crystal	symmetry	case	method	remark	result
wurtzite ZnO	P6_3mc, #186	Cu interstitial defect	r²SCAN with HSE06 band edges	a lower state may be missing; such peaks were too low in GaN	emission peak energy for radiative electron capture in charge state +2 1.09 eV
zinc-blende CdS	F-43m, #216	Ru interstitial defect	r²SCAN with HSE06 band edges	a lower state may be missing; such peaks were too low in GaN	emission peak energy for radiative electron capture in charge state +2 0.75 eV
o-HfO2	Pca2_1, #29	Zr substituting for Hf	r²SCAN with HSE06 band edges	the carriers may be the host's own; a charge may not be stable; such peaks were too low in GaN	vertical emission energy for radiative hole capture by the -4 state 4.61 eV
rutile TiO2	P4_2/mnm, #136	Ag substituting for Ti	r²SCAN with HSE06 band edges	such peaks were too low in GaN	vertical emission energy for radiative hole capture by the -3 state 1.23 eV